DFT results

Q: What does PBEsol give for diffusion of the pair of substitutional W and a vacancy on Si sites along the (011) twin boundary in MnP-type NiSi (remark: not checked against measurements)?
A: The segregation energy from the same defect in bulk NiSi (negative if bound) is -0.74 eV.